First-principles data

| Formula | Symmetry | Method | ΔE$_{f}$ [eV atom⁻¹] |
|---|---|---|---|
| Mo$_{4}$N$_{2}$H | I-4m2, tetragonal | r2SCAN | -0.2 |
| Al$_{2}$SnSb$_{2}$ | Pnma, orthorhombic | HSE06+D3 | -0.1 |
| ZnTaWN$_{3}$ | P6$_{3}$mc, hexagonal | r²SCAN+rVV10 | -0.7 |
| HfBeSi | P6$_{3}$/mmc, hexagonal | PBEsol | -0.7 |
| LiInSb$_{4}$ | Pnma, orthorhombic | r2SCAN | -0.2 |
| Rb$_{4}$Cu$_{7}$Se$_{7}$ | C222$_{1}$, orthorhombic | r²SCAN+rVV10 | -0.5 |
| ordered Sn$_{0.5}$Ge$_{0.5}$Te | Cc, monoclinic | r2SCAN | -0.1 |
| Y$_{5}$PtAu$_{4}$Ga$_{30}$ | P4/m, tetragonal | r2SCAN | -0.4 |
| Li$_{2}$Au$_{2}$SnSb | P-4m2, tetragonal | PBEsol | -0.4 |
| SrCu$_{2}$Ga$_{8}$ | I4/mmm, tetragonal | r2SCAN | -0.3 |
| Y$_{6}$ScS$_{8}$ | Fm-3m, cubic | r2SCAN | -2.3 |
| PbNb2O6 | Amm2 | r²SCAN+rVV10 | -2.6 |
| Ag$_{2}$AuSb | I4/mmm, tetragonal | r2SCAN | 0.0 |
| ZnCrTe2 | I-42d | r2SCAN | -0.3 |
| ordered Mg$_{2.5}$Zn$_{0.5}$Sb$_{2}$ | I2$_{1}$2$_{1}$2$_{1}$, orthorhombic | r2SCAN | -0.4 |
| Li2In3Si2Sb | Imm2 | r2SCAN | -0.2 |